DFT results

With DFT-r2SCAN, we obtain for MgCoO3(0001) surface (R-3) (9.0 Å slab) an E_surf of 0.95 J/m². Calculations on Au8Ag3Ga2 (Cmmm) with r2SCAN+SOC yield a DOS near E_F (about ±0.4 eV) of 0.302 states/eV per atom. Calculations on Ti4Mo (I4/m) with DFT-PBEsol yield a formation energy of -0.05 eV atom⁻¹. With rVV10, we obtain for an atomically thin sheet of ZrGeSSe3 (Cmc2_1) (2L) an ionization energy of 5.19 eV. With DFT-r2SCAN, we obtain for aluminum substituting for silicon (AlSi) in SiN2 (Pa-3) (1 of 8 replaced) a theoretical largest energy gap near the Fermi level of 5.538 eV and a theoretical energy of the lowest unoccupied state relative to the highest occupied state of 0.000 eV. With DFT-HSE06, we obtain for sulfur substituting for oxygen (SO) in Ba2OsBiO6 (R-3) (1 of 18 replaced) (remark: not the ground state) a theoretical largest energy gap near the Fermi level of 1.960 eV, a theoretical energy of the lowest unoccupied state relative to the highest occupied state of 1.960 eV and a maximum local spin moment of 1.668 μ_B. Calculations on IrAl3 (P42/mnm) with DFT-PBEsol yield a DOS near E_F (about ±0.4 eV) of 0.206 states/eV per atom. With DFT-r2SCAN, we obtain for Mg2CuAl (P4mm) a V/N of 17.2 Å³/atom. With SOGGA, we obtain for Sn2SiN4 (Imma) an orientationally averaged effective hole mass (harmonic average) of 0.923 m_e, a maximum zone-centre phonon frequency ω_max of the modelled cell of 801.7 cm-1 and a ΔE_mix vs. Fd-3m Si3N4 and Fd-3m Sn3N4 of 114.4 meV atom⁻¹. Calculations on Sc2Sn5Ge (Amm2) with DFT-r2SCAN yield an average distance d_avg from Sn to the 12 nearest atoms of 3.346 Å. Calculations on silver substituting for palladium (AgPd) in ZrPd2O6 (P-31m) (1 of 6 replaced) with DFT-HSE06 yield a theoretical energy of the lowest unoccupied state relative to the highest occupied state of 0.000 eV, a net magnetic moment of the simulation cell (spin only) of 1 μ_B and a maximum local spin moment of 0.447 μ_B. With HSE12s, we obtain for the (10-10) surface of AuInBi (P63mc) (7.8 Å film) a theoretical bandgap energy of 0.00 eV. Calculations on Pt2PdNi3(11-20) surface (P3m1) (4.0 Å slab) with DFT-PBEsol yield a DOS near E_F (about ±0.2 eV) of 1.753 states/eV per atom, a spin polarization near the Fermi level of -69.74 % and a maximum local spin moment of 0.964 μ_B. Calculations on bismuth substituting for cadmium (BiCd) in Ca2CdAsSb (Cmc2_1) (1 of 6 replaced) with DFT-r2SCAN (remark: doubtful: the result may have an error that comes from the set-up or the analysis) yield a mean distance between the dopant and its 4 nearest neighbours of 3.034 Å. With DFT-HSE06, we obtain for magnesium substituting for chromium (Mg_Cr) (site 1 of 2) in ScVCr2O6 (R3) (1 of 8 replaced) a theoretical energy of the lowest unoccupied state relative to the highest occupied state of 0.597 eV, a net magnetic moment of the simulation cell (spin only) of 14 μ_B and a maximum local spin moment of 2.591 μ_B. Calculations on tungsten substituting for zirconium (WZr) in Zr2Ni2Au (P4/mbm) (1 of 12 replaced) with r2SCAN+SOC yield a DOS near E_F (about ±0.4 eV) of 0.658 states/eV per atom. Calculations on lead substituting for aluminum (PbAl) in delafossite copper aluminum oxide (R-3m) (1 of 13 replaced) with DD-RSH-CAM (remark: doubtful) yield a theoretical largest energy gap near the Fermi level of 1.892 eV. Calculations on Sc4Zn3Al (R-3m) with DFT-PBEsol yield a DOS near E_F (about ±0.4 eV) of 0.754 states/eV per atom. Calculations on a (10-10)-oriented film of Y2Pt4InAl (thickness ≈ 8 Å, Ag substituted for the outermost Pt) with HISS yield a work function φ of 3.51 eV. Calculations on Si3Te4 (C2/m) with SevenNet-l3i5 (machine-learned potential) yield a Debye temperature from elastic constants of 190.6 K. Experimentally, undoped SrTiO3 (cubic perovskite, Pm-3m) has a band gap of 3.3 eV (indirect, approximate). Calculations on Pt substituting for Ti in cubic SrTiO3 (Pm-3m) (1 in 8) with mBJ yield a theoretical largest energy gap near the Fermi level of 2.355 eV and a theoretical energy of the lowest unoccupied state relative to the highest occupied state of 2.355 eV. Calculations on Rh8Pd (I4/mmm) with DFT-r2SCAN yield a cell parameter a of 8.091 Å, a lattice parameter c of 3.808 Å, a crystallographic density D_x of 12.39 g/cc, an average nearest-neighbor distance ⟨d_NN⟩ of 2.659 Å and a smallest interatomic separation of 2.647 Å. Calculations on a (110)-oriented film of PtHg (thickness ≈ 8 Å, Cd substituted for the outermost Hg) with DFT-r2SCAN yield a work function φ of 4.51 eV. With DFT-r2SCAN, we obtain for nickel substituting for silicon (NiSi) in iron disilicide (P4/mmm) (1 of 16 replaced) a substitution energy E_sub of 0.29 eV.